First-principles data

crystal, symmetry, case, theory, "nearest-neighbour W–S distance, charge state +4 [angstrom]", "nearest-neighbour W–S distance, charge state +2 [angstrom]", "nearest-neighbour W–S distance, charge state +1 [angstrom]"
zinc-blende cadmium sulfide, #216, Wᵢ, r2SCAN, 2.33, 2.32, 2.37